{"formula": "monoclinic hafnium oxide", "sg": "P2₁/c, #14", "case": "substitutional N on the O site, on the O site with 4 Hf neighbours at a mean 2.20 Å, net spin 1 μB at charge 0 and 0 μB at charge -1, in a metastable form at charge 0", "xc": "DD-r2SCAN", "remark": "one charge is never the lowest (negative U); such barriers missed their lab check, and real ones can be far lower", "Eb,n (classical, CC diagram, q = 0 before capture) [eV]": 1.97, "non-radiative electron-capture barrier by Marcus theory, starting from charge state 0 [eV]": 2.17}